DFT results

Formula & Symmetry & System & Functional & Remark & ΔE$_f$ [eV/atom] & measured \\
\hline
MnPtPdNi & Pmmm & - & PBEsol & - & -0.2 & - \\
Sc$_3$SbTe$_6$ & - & freestanding sheet & PET-MAD-S 1.6+D3(BJ) (machine-learned potential) & - & -1.0 & - \\
HfZrO$_4$ & R-3m, rhombohedral & - & r2SCAN & doubtful: it includes the strain energy of another functional's geometry & -3.8 & - \\
Y$_2$Ni$_8$GaAl & Cmmm, orthorhombic & - & r2SCAN & doubtful: it includes the strain energy of another functional's geometry & -0.5 & - \\
MoPb2 & P6222 & - & LDA & doubtful: it includes the strain energy of another functional's geometry & 0.6 & - \\
delta3-MoN & - & - & BLYP & - & -0.6 & MoN (phase not stated): formation enthalpy = -17 kcal/mol \\
TiCo4Ni3Si4 & Pm & - & PBEsol & - & -0.6 & - \\
LiCaHSiO$_4$ & P2$_1$, monoclinic & - & rSCAN & doubtful: it includes the strain energy of another functional's geometry & -2.7 & - \\